Calculated properties

* nickel aluminum germanide Ni₆AlGe [P4/mmm]: r2SCAN meta-GGA ρλ figure of merit along the worst transport axis 17.8 ×10⁻¹⁶ Ω m², current spin polarisation P 4 %